Simulation summary

## HfZrO3Te, neutral point defect V(O) (site 3 of 3) in a sheet, 24-atom supercell
WC results
computed largest gap near E_F: 0.597 eV
computed energy gap between occupied and unoccupied states: 0.363 eV